First-principles data

Task: estimate the transition-state theory with Eckart tunneling on ωB97M-V//ωB97X-D3(BJ) result for the gas-phase protolysis Cu(iPr-amd) + (CH3)3CNH2 → Cu((CH3)3CNH) + HiPr-amd (HiPr-amd: N,N'-diisopropylacetamidine, iPr-amd: N,N'-diisopropylacetamidinate) (remark: this method missed its lab check on rates; in ωB97M-V at 300 °C it's limited by the products' separation, so only an upper bound; overstated, as the saddle lies below the reactants; the pair may be trapped as a complex).
Answer: log10 of the ratio of reaction rate to collision rate at 100 °C in the high-pressure limit -8.8, log10 of the ratio of reaction rate to collision rate at 200 °C in the high-pressure limit -6.7, log10 of the ratio of reaction rate to collision rate at 300 °C in the high-pressure limit -5.4 and log10 of the ratio of reaction rate to collision rate at 400 °C in the high-pressure limit -4.5

Q: What does transition-state theory with Eckart tunneling on ωB97M-V//ωB97X-D3(BJ) give for the gas-phase protolysis SiH2I2 + CH3CH2OH → SiH2IOCH2CH3 + HI (remark: this method missed its lab check on rates)?
A: The log10 of the ratio of reaction rate to collision rate at 100 °C in the high-pressure limit is -8.5, the log10 of the ratio of reaction rate to collision rate at 200 °C in the high-pressure limit is -8.0, the log10 of the ratio of reaction rate to collision rate at 300 °C in the high-pressure limit is -7.6 and the log10 of the ratio of reaction rate to collision rate at 400 °C in the high-pressure limit is -7.3.

Task: estimate the transition-state theory with Eckart tunneling on ωB97M-V//ωB97X-D3(BJ) result for the gas-phase protolysis SiH(N(CH3)2)3 + HCOOH → SiH(N(CH3)2)2(OCHO) + HN(CH3)2 (remark: this method missed its lab check on rates; overstated, as the saddle lies below the reactants).
Answer: log10 of the ratio of reaction rate to collision rate at 100 °C in the high-pressure limit -3.2, log10 of the ratio of reaction rate to collision rate at 200 °C in the high-pressure limit -3.9, log10 of the ratio of reaction rate to collision rate at 300 °C in the high-pressure limit -4.3 and log10 of the ratio of reaction rate to collision rate at 400 °C in the high-pressure limit -4.5

Q: What does transition-state theory with Eckart tunneling on ωB97M-V//ωB97X-D3(BJ) give for the gas-phase reaction of Mo(CH2CHCHCH2)2 with CH4 giving the oxidative-addition product MoH(CH2CHCHCH2)2(CH3) (remark: this method missed its lab check on rates; one step's saddle wasn't found in DFT; needs a change of spin, so may be far slower; another path, which needs no crossing of spins, may set the rate; may be far slower at low pressure)?
A: The log10(k_∞/k_coll) at 100 °C on the singlet surface is -7.6, the log10(k_∞/k_coll) at 200 °C on the singlet surface is -7.1, the log10(k_∞/k_coll) at 300 °C on the singlet surface is -6.7 and the log10(k_∞/k_coll) at 400 °C on the singlet surface is -6.4.

Q: What does transition-state theory with Eckart tunneling on ωB97M-V//ωB97X-D3(BJ) give for the gas-phase reaction HfCpCl3 + B(OH)(OSiH3)2 → Hf(OB(OSiH3)2)Cl3 + CpH (second reactant: a molecular model of boron's hydroxyl; surface modeled: silica) (remark: not checked against measurements; another of the model's groups binds in the highest saddle, which may lie too low; part of the path wasn't followed, so the barrier may be higher)?
A: The log10 of the ratio of reaction rate to collision rate at 100 °C in the high-pressure limit is -16.0, the log10 of the ratio of reaction rate to collision rate at 200 °C in the high-pressure limit is -14.3, the log10 of the ratio of reaction rate to collision rate at 300 °C in the high-pressure limit is -13.2 and the log10 of the ratio of reaction rate to collision rate at 400 °C in the high-pressure limit is -12.3.

Task: estimate the transition-state theory with Eckart tunneling on ωB97M-V//ωB97X-D3(BJ) result for the gas-phase reaction ZrCl3F + HF → ZrCl2F2 + HCl (remark: this method missed its lab check on rates).
Answer: log10 of the ratio of reaction rate to collision rate at 100 °C in the high-pressure limit -3.5, log10 of the ratio of reaction rate to collision rate at 200 °C in the high-pressure limit -3.6, log10 of the ratio of reaction rate to collision rate at 300 °C in the high-pressure limit -3.6 and log10 of the ratio of reaction rate to collision rate at 400 °C in the high-pressure limit -3.6

Task: estimate the transition-state theory with Eckart tunneling on ωB97M-V//ωB97X-D3(BJ) result for the gas-phase reaction Mo(N(CH3)2)4 + cyclo[NHSiH2NHSiH2] → Mo(cyclo[NSiH2NHSiH2])(N(CH3)2)3 + HN(CH3)2 (second reactant: a molecular model of a silazane ring of two Si; surface modeled: silicon nitride) (remark: not checked against measurements; a structure keeps a stray imaginary mode).
Answer: log10 of the ratio of reaction rate to collision rate at 100 °C in the high-pressure limit -12.6, log10 of the ratio of reaction rate to collision rate at 200 °C in the high-pressure limit -11.3, log10 of the ratio of reaction rate to collision rate at 300 °C in the high-pressure limit -10.4 and log10 of the ratio of reaction rate to collision rate at 400 °C in the high-pressure limit -9.7

Q: What does transition-state theory with Eckart tunneling on ωB97M-V//ωB97X-D3(BJ) give for the gas-phase reaction Rh(CH2CHCH2)3 + PH3 → Rh(CH2CHCH2)2(PH2) + CH3CHCH2 (remark: this method missed its lab check on rates)?
A: The log10 of the ratio of reaction rate to collision rate at 100 °C in the high-pressure limit is -11.8, the log10 of the ratio of reaction rate to collision rate at 200 °C in the high-pressure limit is -10.5, the log10 of the ratio of reaction rate to collision rate at 300 °C in the high-pressure limit is -9.5 and the log10 of the ratio of reaction rate to collision rate at 400 °C in the high-pressure limit is -8.8.